Computed values

formula & space group & case & theory & remark & result \\
\hline
BrF$_2$Na$_3$ & P$\bar{3}$m1, trigonal & - & r2SCAN+rVV10 & - & theoretical band gap 3.26 eV \\
Ti3Ru3GeSi2 & P-62m & - & PET-OMat-S (machine-learned potential) & - & volume 14.8 Å³/atom \\
Al$_2$COSc$_6$ & Fm$\bar{3}$m, cubic & - & TM & - & energy of formation -1.10 eV/atom \\
Tl3VO4 & Imm2 & - & G0W0+BSE & - & binding energy of the lowest direct exciton 0.472 eV; energy of the lowest bright exciton 3.352 eV; refractive index at 589 nm with excitons 2.515 \\
Zn$_2$HfO$_4$ (zinc hafnium oxide) & C2/m, monoclinic & +1% biaxial strain in the (010) plane & MACE-MPA-0+D3(BJ) (machine-learned potential) & - & lowest optical phonon at the zone centre (negative if imaginary) 87.53 cm⁻¹ \\
Ba$_2$IrH$_5$ (barium iridium hydride) & I4mm, tetragonal & - & PBEsol & doubtful: two programs disagree under PBEsol & hole mass (harmonic mean over directions) 1.517 m_e \\
Sn2TaNbO7 & Cm & +1% uniaxial strain along [001] & PBEsol & - & energy relative to the unstrained cell 0.380 meV/atom; uniaxial stress, positive in tension 0.851 GPa \\
ZrNi5 & Cmmm & +1.6% uniaxial strain along [010], other dimensions held & EAM (force field) & - & lowest optical phonon at the zone centre (negative if imaginary) 124.3 cm⁻¹ \\